| crystal | system | method | remark | ²H quadrupole coupling C_Q (eQV_zz/h) [MHz] | EFG asymmetry parameter η |
|---|---|---|---|---|---|
| amorphous InGaZnO$_{4}$ cooled from the melt at 270 K/ps | H atom (neighbours Ga at 1.67 Å (which has 3 O), In at 1.88 Å (5 O); nearest O at 2.53 and 2.56 Å; H at 2.20 Å) at an O vacancy holding two H (charge 0; as two H on metals; the missing O was bonded to 1 In, 1 Ga and 2 Zn; nearest metals Ga at 1.8 Å, Zn at 2.0 Å, In at 2.2 Å, Zn at 2.3 Å and In at 3.6 Å) | HSE06 on r²SCAN geometries | such values missed their lab check, which had only other elements; a learned potential made the glass | 0.091 | 0.01 |